- aqueous conversion of [Sc(C2H5NO2)(OH)(H2O)4]²⁺ (pentagonal bipyramidal, singlet, ligand bound by 2 carboxyl O, protonated at amine N) to [Sc(C2H5NO2)(OH)(H2O)5]²⁺ (capped octahedral, singlet, ligand bound by 1 carboxyl O, protonated at amine N), balanced by liquid water; ligand, in any protonation state: glycinate: ωB97M-V/SMD//B3LYP-D4 with no outer waters (remark: not checked against measurements) standard Gibbs energy change at 25 °C 10.5 kJ/mol